DFT results

HSE06 hybrid DFT run on bixbyite In2O3 in Ia-3, Mo on In's site next to interstitial O, charge 0, spin 1/2, on the In site with 6 O at a mean 2.19 Å, about C1 symmetry, nucleus: Mo with 7 O at 1.80 to 2.38 Å, part of the defect and with the most spin (remark: transition-metal guests' couplings missed their lab check; the orbital term is left out, and may be large) finished: isotropic ⁹⁵Mo hyperfine coupling a = 93.7 MHz, axial ⁹⁵Mo hyperfine coupling b (A∥ = a + 2b) = 35.0 MHz